At the r²SCAN with HSE06 band edges level, Co(Ga) in ordered Ga₀.₅Al₁.₅O₃ (R3̄, No. 148) shows a (0/-) CTL above the VBM of 3.74 eV, a (0/-) CTL below the CBM of 3.15 eV, a (-/2-) CTL above the VBM of 6.51 eV and a (-/2-) CTL below the CBM of 0.37 eV.
According to DD-RSH-CAM, O vacancy in DyOF (R-3m) (remark: further charges may be stable; 4f levels left out) has a (2+/+) CTL above the VBM of 5.67 eV, a (2+/+) CTL below the CBM of 2.82 eV, a (+/0) CTL above the VBM of 5.98 eV, a (+/0) CTL below the CBM of 2.51 eV, a (0/-) CTL above the VBM of 7.23 eV and a (0/-) CTL below the CBM of 1.26 eV.
At the HSE06 hybrid DFT level, F(S) in HgCu₂SiSe₂S₂ (Fmm2, No. 42) shows a (+/-) CTL above the VBM of 1.19 eV and a (+/-) CTL below the CBM of 0.13 eV.
According to DD-RSH-CAM, Mg(In) in CuAu-I ordered In₀.₅Ga₀.₅As (P4̄m2, No. 115) has a (0/-) CTL above the VBM of 0.02 eV and a (0/-) CTL below the CBM of 0.77 eV.
At the HSE06 hybrid DFT level, Te on Sb's site in Sb8Se3S9 (P-1) (site 2i at 0.05 0.47 0.35) shows a (+/-) CTL above the VBM of 0.99 eV and a (+/-) CTL below the CBM of 0.69 eV.
According to r²SCAN+rVV10 with HSE06 band edges, V(Se) in AlAgTeSe (I2₁2₁2₁, No. 24) has a (2+/0) CTL above the VBM of 0.51 eV, a (2+/0) CTL below the CBM of 1.56 eV, a (0/-) CTL above the VBM of 1.66 eV and a (0/-) CTL below the CBM of 0.41 eV.
At the r²SCAN+rVV10 with HSE06 band edges level, O(Br) in hexagonal CdCsBr₃ shows a (+/0) CTL above the VBM of 1.46 eV, a (+/0) CTL below the CBM of 2.66 eV, a (0/-) CTL above the VBM of 1.92 eV and a (0/-) CTL below the CBM of 2.20 eV.
According to HSE06 hybrid DFT, O vacancy in orthorhombic-I HfO2 (Pbca) (site 8c at 0.0 0.02 0.74) (remark: further charges may be stable) has a (-/2-) CTL above the VBM of 5.77 eV and a (-/2-) CTL below the CBM of 0.20 eV.
According to DD-RSH-CAM, V(S) in Cd₄OS₃ (Pmn2₁, No. 31) (2a (0, 0.15, 0.61)) (remark: further charges may be stable) has a (2+/0) CTL above the VBM of 2.03 eV and a (2+/0) CTL below the CBM of 0.30 eV.
At the HSE06 hybrid DFT level, N on O's site next to Si on Ge's site in rutile GeO2 (P42/mnm) (remark: N_O–Si_Ge(+4) has rearranged away from the named sites) shows a (4+/0) CTL above the VBM of 0.80 eV and a (4+/0) CTL below the CBM of 2.94 eV.
At the HSE06 hybrid DFT level, V(Hf) in Hf₃Sr₂O₈ (C2/m, No. 12) (Wyck. 4h, x/a = 0, y/b = 0.26, z/c = 0.5) shows a (3+/2+) CTL above the VBM of 1.00 eV, a (3+/2+) CTL below the CBM of 4.95 eV, a (2+/+) CTL above the VBM of 1.11 eV, a (2+/+) CTL below the CBM of 4.84 eV, a (+/0) CTL above the VBM of 1.30 eV and a (+/0) CTL below the CBM of 4.65 eV.
According to HSE06 hybrid DFT, Cl(O) in NbLi₇O₆ (R3, No. 146) (9b site (0.05, 0.35, 0.93)) (remark: The perfect crystal gains by a distortion that a defect or a carrier set off in another calculation, so it is probably unstable at 0 K, and these numbers are for the undistorted form) has a (+/0) CTL above the VBM of 4.26 eV and a (+/0) CTL below the CBM of 1.10 eV.